{"compound": "CsCmMo2O8", "space_group": "Pccm", "method": "r2SCAN", "average Bader volume of Cs [Å³]": 37.1, "average Bader volume of Cm [Å³]": 16.4, "average Bader volume of Mo [Å³]": 10.2, "average Bader volume of O [Å³]": 15.9}
{"compound": "Ga₄Zn₄Sr₃", "space_group": "#71", "method": "r2SCAN", "average Bader volume of Sr [Å³]": 19.9, "average Bader volume of Zn [Å³]": 21.8, "average Bader volume of Ga [Å³]": 26.0}
{"compound": "Al₄AuIrSr₂", "space_group": "#38", "method": "r2SCAN", "average Bader volume of Sr [Å³]": 20.4, "average Bader volume of Ir [Å³]": 41.5, "average Bader volume of Au [Å³]": 37.7, "average Bader volume of Al [Å³]": 15.3}
{"compound": "AgPd₈Ca₃", "space_group": "#160", "method": "r2SCAN", "average Bader volume of Ca [Å³]": 13.2, "average Bader volume of Pd [Å³]": 19.9, "average Bader volume of Ag [Å³]": 20.1}
{"compound": "Y2PSe", "space_group": "R-3m", "method": "r2SCAN", "average Bader volume of Y [Å³]": 15.5, "average Bader volume of P [Å³]": 30.6, "average Bader volume of Se [Å³]": 32.2}
{"compound": "6H-perovskite Ir₂TiBa₃O₉", "method": "r2SCAN", "average Bader volume of Ba [Å³]": 21.3, "average Bader volume of Ti [Å³]": 7.0, "average Bader volume of Ir [Å³]": 11.8, "average Bader volume of O [Å³]": 11.9}
{"compound": "BaCu", "space_group": "P63/mmc", "method": "r²SCAN+rVV10", "average Bader volume of Ba [Å³]": 45.6, "average Bader volume of Cu [Å³]": 24.0}
{"compound": "GdPd2Al3", "space_group": "P6/mmm", "method": "r2SCAN", "average Bader volume of Gd [Å³]": 18.0, "average Bader volume of Pd [Å³]": 25.6, "average Bader volume of Al [Å³]": 12.2}
{"compound": "V₂Mn₃Ca₂Ba₇O₂₀", "space_group": "#166", "method": "r²SCAN+U", "average Bader volume of Ba [Å³]": 23.4, "average Bader volume of Ca [Å³]": 11.1, "average Bader volume of Mn [Å³]": 6.6, "average Bader volume of V [Å³]": 7.4, "average Bader volume of O [Å³]": 14.3}
{"compound": "ZrScSi", "space_group": "#189", "method": "r2SCAN", "average Bader volume of Sc [Å³]": 11.7, "average Bader volume of Zr [Å³]": 19.2, "average Bader volume of Si [Å³]": 28.2}
{"compound": "GaHfNi₂", "space_group": "#194", "method": "r2SCAN", "average Bader volume of Ni [Å³]": 14.4, "average Bader volume of Hf [Å³]": 13.4, "average Bader volume of Ga [Å³]": 14.2}
{"compound": "SrFeOSe", "space_group": "Pnma", "method": "r2SCAN", "average Bader volume of Sr [Å³]": 18.5, "average Bader volume of Fe [Å³]": 13.7, "average Bader volume of O [Å³]": 15.4, "average Bader volume of Se [Å³]": 35.8}
{"compound": "ScGa3", "space_group": "R-3m", "method": "r2SCAN", "average Bader volume of Sc [Å³]": 11.5, "average Bader volume of Ga [Å³]": 18.8}
{"compound": "Ga₅InSr₃Ba₂", "space_group": "#187", "method": "r2SCAN", "average Bader volume of Ba [Å³]": 31.6, "average Bader volume of Sr [Å³]": 21.9, "average Bader volume of In [Å³]": 59.4, "average Bader volume of Ga [Å³]": 27.0}
{"compound": "Ga₃Au₈", "space_group": "#65", "method": "r2SCAN", "average Bader volume of Au [Å³]": 22.0, "average Bader volume of Ga [Å³]": 11.8}
{"compound": "CsCl-type TcTi", "method": "r2SCAN", "average Bader volume of Ti [Å³]": 9.5, "average Bader volume of Tc [Å³]": 20.0}
{"compound": "SrPtGa3", "space_group": "Cmcm", "method": "r2SCAN", "average Bader volume of Sr [Å³]": 18.3, "average Bader volume of Pt [Å³]": 26.8, "average Bader volume of Ga [Å³]": 18.5}
{"compound": "AuPd₇Te₂", "space_group": "#139", "method": "r2SCAN", "average Bader volume of Pd [Å³]": 17.2, "average Bader volume of Au [Å³]": 17.8, "average Bader volume of Te [Å³]": 21.0}
{"compound": "AuCu₂La₆", "space_group": "#71", "method": "r2SCAN", "average Bader volume of La [Å³]": 29.7, "average Bader volume of Cu [Å³]": 24.8, "average Bader volume of Au [Å³]": 37.9}
{"compound": "AgLaPb₂S₄", "space_group": "#63", "method": "r²SCAN+rVV10", "average Bader volume of Ag [Å³]": 19.6, "average Bader volume of Pb [Å³]": 23.6, "average Bader volume of La [Å³]": 21.9, "average Bader volume of S [Å³]": 27.5}
{"compound": "TaV2Au2", "space_group": "I4/mmm", "method": "r2SCAN", "average Bader volume of Ta [Å³]": 18.0, "average Bader volume of V [Å³]": 11.8, "average Bader volume of Au [Å³]": 19.8}
{"compound": "BaSiTeO6", "space_group": "P-31c", "method": "r2SCAN", "average Bader volume of Ba [Å³]": 25.7, "average Bader volume of Si [Å³]": 2.6, "average Bader volume of Te [Å³]": 8.7, "average Bader volume of O [Å³]": 14.7}
{"compound": "InLaTe₂", "space_group": "#160", "method": "r²SCAN+rVV10", "average Bader volume of La [Å³]": 23.7, "average Bader volume of In [Å³]": 32.8, "average Bader volume of Te [Å³]": 46.1}
{"compound": "PbNaRbCl₆", "space_group": "#149", "method": "r²SCAN+rVV10", "average Bader volume of Rb [Å³]": 28.9, "average Bader volume of Na [Å³]": 9.0, "average Bader volume of Pb [Å³]": 16.4, "average Bader volume of Cl [Å³]": 35.8}